Crystal, Symmetry, System, Theory, Remark, Highest zone-center phonon [cm-1]
rhombohedral HgCd3S4, "R3m, rhombohedral", -, SG4, without LO-TO splitting, 294
tetragonal RhMg2, "I4/mcm, tetragonal", -, BEEF-vdW, without LO-TO splitting, 312
Y4O, Pm-3m, -, DFT (LDA), without LO-TO splitting, 295
ZrAuIn, F-43m, -, DFT-r2SCAN, without LO-TO splitting, 175
rhombohedral Al4In4NAs7, "R3m, rhombohedral", at a pressure of 3 GPa, MACE-MPA-0+D3(BJ) (machine-learned potential), without LO-TO splitting, 697
trigonal ZrTaS3Te, "P3m1, trigonal", -, HSE06+D3(BJ), without LO-TO splitting, 385
Ti3N, R-3c, -, PET-MAD-S 1.6 (machine-learned potential), without LO-TO splitting, 555
V3Cr5, P4/mmm, -, DFT-PBEsol, without LO-TO splitting, 350